Computed values

gaseous AlH(NHMe), name: hydrido(methylamido)aluminium | ωB97M-V//ωB97X-D3(BJ) (remark: not checked against measurements) | vertical ionization energy 7.47 eV | adiabatic ionization energy 6.61 eV | vertical electron affinity 0.70 eV | adiabatic electron affinity 1.08 eV | anion vertical detachment energy 1.34 eV
gaseous AlH(SiMe3), name: hydrido(trimethylsilyl)aluminium | ωB97M-V//ωB97X-D3(BJ) (remark: not checked against measurements) | vertical ionization energy 6.65 eV | adiabatic ionization energy 5.87 eV | vertical electron affinity 0.76 eV | adiabatic electron affinity 1.29 eV | anion vertical detachment energy 1.65 eV
gaseous SiH2(NMe2), name: (dimethylamido)dihydridosilicon | r2SCAN-D4//ωB97X-D3(BJ) (remark: not checked against measurements) | vertical ionization energy 7.06 eV | adiabatic ionization energy 6.42 eV | vertical electron affinity 0.24 eV | adiabatic electron affinity 0.96 eV | anion vertical detachment energy 1.75 eV
gaseous SiHEt, name: ethylhydridosilicon | ωB97M-V//ωB97X-D3(BJ) (remark: not checked against measurements) | vertical ionization energy 8.47 eV | adiabatic ionization energy 8.06 eV | anion vertical detachment energy 0.72 eV
gaseous ReBr3, name: rhenium tribromide | CCSD(T)//ωB97X-D3(BJ) (remark: not checked against measurements) | vertical ionization energy 8.47 eV | adiabatic ionization energy 8.03 eV | vertical electron affinity 2.56 eV | adiabatic electron affinity 2.68 eV | anion vertical detachment energy 3.08 eV
gaseous Sn(GeH3)Cl3, name: trichloro(germyl)tin | PBE0-D3(BJ)//ωB97X-D3(BJ) (remark: not checked against measurements) | vertical ionization energy 10.31 eV | adiabatic ionization energy 9.67 eV | vertical electron affinity 0.74 eV | adiabatic electron affinity 1.91 eV | anion vertical detachment energy 3.37 eV
gaseous InOBr, name: bromooxoindium | CCSD(T)//ωB97X-D3(BJ) (remark: not checked against measurements) | vertical ionization energy 9.67 eV | adiabatic ionization energy (the cation is rearranged) 8.79 eV | vertical electron affinity 1.05 eV | adiabatic electron affinity 2.04 eV | anion vertical detachment energy 3.23 eV
gaseous Sb(NMe2), name: (dimethylamido)antimony | PBE0-D3(BJ)//ωB97X-D3(BJ) (remark: not checked against measurements; a ground state's spin is unsure) | vertical ionization energy 6.91 eV | adiabatic ionization energy 6.85 eV | vertical electron affinity 0.90 eV | adiabatic electron affinity 1.01 eV
gaseous BaMe, name: methylbarium | ωB97M-V//ωB97X-D3(BJ) (remark: not checked against measurements) | vertical ionization energy 4.57 eV | adiabatic ionization energy 4.54 eV | vertical electron affinity 0.77 eV | adiabatic electron affinity 0.80 eV | anion vertical detachment energy 0.79 eV
gaseous BH2(PH3), name: dihydrido(phosphine)boron | r2SCAN-D4//ωB97X-D3(BJ) (remark: not checked against measurements) | vertical ionization energy 7.18 eV | adiabatic ionization energy 6.96 eV | adiabatic electron affinity (the anion is rearranged) 2.68 eV | anion vertical detachment energy (the anion is rearranged) 3.13 eV
gaseous SbMe2(NCO), name: (isocyanato)dimethylantimony | B2GP-PLYP-D3(BJ)//ωB97X-D3(BJ) (remark: not checked against measurements) | vertical ionization energy 8.95 eV | adiabatic ionization energy 8.53 eV | adiabatic electron affinity 0.50 eV | anion vertical detachment energy 2.03 eV
gaseous GeH2(iPr), name: dihydrido(isopropyl)germanium | PBE0-D3(BJ)//ωB97X-D3(BJ) (remark: not checked against measurements) | vertical ionization energy 7.91 eV | adiabatic ionization energy 7.05 eV | vertical electron affinity 0.80 eV | adiabatic electron affinity 1.43 eV | anion vertical detachment energy 1.90 eV